DFT results

AsS in Fm-3m, at p = 4.5 GPa / HSE06+D3(BJ) (remark: doubtful: it includes the strain energy of another functional's geometry) / relative enthalpy ΔH vs. the C2/c polymorph 308.3 meV per atom
Mo2S2SeTe in P3m1, -2% biaxial strain in the (0001) plane / r²SCAN+D3(BJ) / volume 19.5 A^3/atom